First-principles data

Crystal & Space group & Case & Functional & Remark & Result \\
\hline
TaCl5 adsorbed on bare InP(110) & - & coverage 0.68 per nm², intact & r2SCAN+rVV10 & - & shortest Cl(adsorbate)-In(surface) bond length 2.82 Å; shortest Ta(adsorbate)-P(surface) bond length 2.66 Å; largest change in Ta-Cl bond length on adsorption 0.149 Å \\
wurtzite-type Al0.75Sc0.25N containing Hf at 6.25% of cation sites and charge-balancing cation vacancies at 2.08% of cation sites & - & (0001) film, 0% biaxial strain, one Al32Sc12Hf3N48 SQS & r2SCAN+rVV10 & this method missed its lab check & thickness-mode electromechanical coupling coefficient kt² 20.3 % \\
SiH3SiH2SiH2/NiSi(010) (Ni/Si-terminated, axis convention b < a < c) & - & - & rev-vdW-DF2 & - & nearest-neighbour distance from adsorbate Si to surface Si 2.39 Å; shortest adsorbate-to-substrate Si–Ni bond distance 2.34 Å; shortest adsorbate-to-substrate H–Ni bond distance 1.58 Å; max. Si-H bond length (adsorbate) 1.71 Å; Si–Si bond length in the adsorbate 2.36 Å \\
amorphous SiO2 with one OH group per six Si atoms (Si36O75H6 model) & - & reaction Si-OH + H2 → Si-H + H2O of one molecule with one Si-OH bond, at one 1.62 Å bond picked for a low transition state, with the attacked Si bonded to 4 O, and the leaving O to 1 H and 1 Si at an angle of 114° to the bond, in the product & r2SCAN+rVV10 & the glass is a bond-switching model & Bader atomic charge Q of the attacked silicon centre 3.11 e; Bader charge on the attacking H atom of the molecule -0.66 e \\
diamond cubic Si & Fd-3m & C on Si's site next to Sb on Si's site, charge -1, Cs but nearly C3v symmetry & PBEsol at r2SCAN's lattice & - & mean bond length d_C–Si from the defect C to its 3 nearest Si atoms (64-atom host supercell, 1×1×1 k-mesh) 1.913 Å \\
ZrN & Fm-3m & free-standing 0.43 nm diameter [110] nanowire, 4 atoms per repeat, as Zr2N2 & PBEsol on rescaled r2SCAN geometries & - & highest atom-resolved magnetic moment 0.33 μB; lowest signed atom-resolved magnetic moment (positive along the largest moment) -0.02 μB; summed site magnetic moments Σm_i per 4-atom cell 0.62 μB \\
α-cristobalite SiO2(101) slab terminated by 4.9 single Si–OH groups per nm² of surface & - & etch step (*CH2)(*O)2SiF + HF(g) + H2O(g) → (*CH2)(*O)SiF2 + *OH + H2O(g) (HF breaking the Si-O back bond, with H2O as the proton's relay; CH2 in place of one of the site's O neighbours), 1.63 nm² slab model & transition-state theory on HSE06-D3(BJ)//r2SCAN+rVV10 with a CCSD(T) cluster correction & r2SCAN+rVV10 missed its lab check on barriers; the products lie above the transition state & log10(k/s⁻¹) for barrier crossing from the adsorbed state at 25 °C -15.9; log10(k/s⁻¹) for barrier crossing from the adsorbed state at 250 °C -4.5; log10(k/s⁻¹) for barrier crossing from the adsorbed state at 600 °C 1.6 \\
gaseous CF3CHO & - & name: trifluoroacetaldehyde & PBE0-D3(BJ)//ωB97X-D3(BJ) & not checked against measurements & anion vertical electron detachment energy (VEDE) 1.25 eV \\
gaseous GaMe(OEt) & - & name: ethoxo(methyl)gallium & CCSD(T)//ωB97X-D3(BJ) & not checked against measurements & ionisation energy (vertical) 7.50 eV; adiabatic ionization energy 6.44 eV; EA (vertical) 1.10 eV; adiabatic electron affinity EA_ad 1.52 eV; anion vertical electron detachment energy (VEDE) 1.82 eV \\
dissociative electron capture by gaseous In(SH)2 to form the In(SH)⁻ anion and neutral SH & - & - & PBE0-D3(BJ)//ωB97X-D3(BJ) & not checked against measurements & thermochemical threshold at 0 K 0.96 eV \\
the gas-phase dissociative electron attachment e⁻ + SiMe3(NHSiMe3) → SiMe3⁻ + NHSiMe3 & - & - & r2SCAN-D4//ωB97X-D3(BJ) & not checked against measurements & thermochemical threshold at 0 K 3.94 eV \\
single Ag adatom on the Ir(111) surface & - & - & r2SCAN+rVV10 & - & adatom–Ir bond length (shortest) at the most stable site 2.72 Å; height h at the preferred adsorption site, above the top atom of the clean surface 2.21 Å; Bader partial charge at the energetically preferred site 0.25 e; adatom local spin magnetic moment, magnitude, by Hirshfeld analysis at the energetically most favorable site 0.00 μB; E_hcp − E_fcc 0.039 eV \\
Ni2Si & Pnma & Al on Si's site & LAK + defect scattering theory & not checked against measurements & direction-averaged residual resistivity per atomic percent in the dilute limit 2.95 μΩ cm per at.% \\
AlAs & F-43m, #216 & fully relaxed (111)[1-10] shear deformation & r²SCAN & on a k-mesh that may miss the band edges & calculated bandgap under a shear strain of 38.5% 0.00 eV \\
reaction Al(Me-amd)(CH3)* → Al(CH3)* + Me-amd* on Al-terminated RuAl(100) & - & Me-amd: N,N'-dimethylacetamidinate & rev-vdW-DF2 & this method puts whole depositions too far uphill & surface reaction energy ΔE, each adsorbate in its own cell 0.42 eV \\
HfO2 with the monoclinic P21/c structure and 6.25% cationic substitution by Ti & - & in-plane lattice fixed to the polar phase's (001) plane at +1% biaxial strain, most stable orientation of this phase, one Hf30Ti2O64 special quasirandom structure & r2SCAN+rVV10 & not checked against measurements & mean static k value at fixed strain 19.2; zero-frequency out-of-plane permittivity, strain-clamped, with the long axis along the film normal and an in-plane twofold axis 15.7; orientationally averaged ε_∞ 4.74; smallest principal static relative permittivity, strain-clamped 15.2; intermediate principal static κ at fixed strain 21.0; highest principal static k value at fixed strain 21.6 \\
amorphous In-Ga oxide (In:Ga = 3:1) & - & Ga atom (neighbours O at 1.80, 1.86 and 1.87 Å; H at 1.62 Å; nearest metal In at 3.01 Å; 1.62 Å from the defect) at an O vacancy holding one H (charge +1; as H on metal; the missing O was bonded to 1 In and 2 Ga; nearest metals Ga at 1.7 Å, In at 2.2 Å, Ga at 2.4 Å, Ga at 2.7 Å and Ga at 3.5 Å) & r2SCAN ΔSCF & not checked against measurements; a learned potential made the glass; without the cell's charged background, about 0.2 eV higher per unit of positive charge & Ga 2p core-level binding energy shift relative to the Ga average in the defect-free film 0.03 eV \\
gaseous RuCpMe(CO)⁻ & - & doublet, anion of: carbonyl(cyclopentadienyl)(methyl)ruthenium & ωB97X-D3(BJ) & - & shortest distance from the central ruthenium atom to a ligand carbon atom 1.812 Å; maximum Ru–C distance (central atom to ligand) 2.308 Å; angle between two Ru–C bonds 93 °; smallest angle at Ru between C and a Cp ring centroid 130 °; θ_max(C–Ru–Cp) 135 ° \\
freestanding (110)-oriented rutile GeO2 (P42/mnm) film 4 cation layers thick & - & biaxial strain ε = +2%, bare surfaces & one-shot HSE06 on r2SCAN+rVV10 orbitals and geometries & not checked against measurements & γ_surf (mean of both faces, relative to the equally strained crystal) 1.05 J/m2; energy relative to the bulk rutile (P42/mnm) phase without strain 359.7 meV per cation; energy of the equally strained crystal that it was cut from relative to the bulk rutile (P42/mnm) phase without strain 55.0 meV per cation \\
gas-phase dissociative ionization e⁻ + GaH(NMe2) → GaH⁺ + NMe2 + 2 e⁻ & - & - & r2SCAN-D4//ωB97X-D3(BJ) & not checked against measurements & thermochemical threshold at 0 K 10.04 eV \\
the reaction CH2CCC* → CH2C* + C2* on Co/Si-terminated CoSi(100) & - & - & RPBE//rev-vdW-DF2 & - & energy barrier for the surface reaction from the adsorbed initial state 1.29 eV \\
clean Pt(111) surface & - & MoO2Br2 adsorbed, 1.07 nm² slab cell, gas phase at 10 Pa & transition-state theory on r2SCAN+rVV10 & its electronic state is in doubt; the adsorbed molecule has a nearly broken bond & log₁₀ of the equilibrium fractional surface coverage of the undissociated molecule at 250 °C, reactions excluded 0.0 \\
O interstitial defect in amorphous InGaZnO4, cooling rate = 3 K/ps & - & site whose relaxed q = 0 state is a peroxy group, bonds in Å: first O to Ga 2.02 and In 2.22, second O to In 2.16 and 2.24 & DD-PBE0 & a learned potential made the glass; not checked against measurements, and a related check on crystals missed; a single hole may be bound too weakly; one site in one model & effective U parameter (correlation energy) -0.49 eV \\
EtI adsorbed on hydroxylated monoclinic HfO2(-111), with 2.3 terminal OH and 2.3 bridging OH per nm² & - & intact molecule, surface coverage 0.76 nm^-2 & rev-vdW-DF2//r2SCAN+rVV10 & not checked against measurements & E_ad (negative values indicate attraction to the surface) -0.70 eV \\
the aqueous cleavage of the Al-F bond of AlF2(H2O)3-F by HF & - & 3 further explicit waters, etchant at 1 mol/L, a path on which the metal first binds the new group & PBE0-D3(BJ)/SMD//B3LYP-D4 & this method missed its lab check; the change with temperature is unreliable; ωB97M-V's barriers on metals are below measured ones & log10 of the pseudo-first-order Eyring rate constant per bond in s⁻¹ at 80 °C and 1 mol/L etchant 7.5 \\
one scandium atom on an unsupported 1H-phase WS2 monolayer with one sulfur vacancy on the upper side & - & - & HSE06+rVV10 on r2SCAN+rVV10 geometries & not checked against measurements & activation energy for passing through the sheet from above, starting from the landing site 6.23 eV; through-sheet diffusion barrier from below, starting at the landing site 3.76 eV \\
the gas-phase dissociative electron attachment e⁻ + TiCp2Cl2 → TiCp2Cl + Cl⁻ & - & - & B2GP-PLYP-D3(BJ)//ωB97X-D3(BJ) & not checked against measurements & thermochemical threshold at 0 K 0.02 eV \\
one Rh atom on free-standing monolayer 1H-TaS2 with two S vacancies, one in each face and as close as they can be & - & - & RPBE on rev-vdW-DF2 geometries & not checked against measurements; leaving the opening costs more & energy barrier for passing through the monolayer from the landing site 1.78 eV \\
RuCl2(CO)2* → RuCl2(CO)* + CO* on Ru(0001) precovered with 5.9 N atoms/nm² & - & lateral cell area: 1.02 nm² & rev-vdW-DF2 & the barrier may be too high, as the path starts above the reactants' lowest state; the saddle has no imaginary mode on a rigid slab & Ru-C bond length in the transition state (breaking bond) 2.40 Å; q_Bader(ads) at the TS -0.41 e; ZPE(TS) − ZPE(reactant state) -0.05 eV \\
TiO2 (rutile) & - & (111) film strained 25% of the way to the lattice of RuO2, space group Imma, the ideal rutile cell's axes a ≤ b, single domain at 0 K and fixed strain & PBEsol & the same calculation in r2SCAN+rVV10 missed its lab check; undoped rutile TiO2 comes out much too soft & ΔD/(ε_0 ΔE) normal to the film between E = ±1 MV/cm 338; induced OOP polarization at a bias field of 1 MV/cm 29.83 μC/cm2; out-of-plane W_st at 1 MV/cm 11.36 J/cm³ \\
Al & Fm-3m, #225 & Se replacing Al at the peak of the γ-surface path for a 1/6[11-2] displacement on (111) & r²SCAN & not checked against measurements & segregation energy at the site closest to the fault plane (negative = bound) -0.228 eV; change in fault energy per 1% of sites, estimated for a dilute random solid solution -13.6 mJ/m² \\
bare Ag(111) & - & ordered monolayer of the phosphonic acid C18H39O3P (R-PO(OH)2 → RPO3H* + ½ H2, R = octadecyl), 3.97 molecules per nm², 2 per cell & optB88-vdW on rev-vdW-DF2 geometries & not checked against measurements & monolayer formation energy per molecule from the uncoated substrate and the vapor (negative values favorable) -3.31 eV \\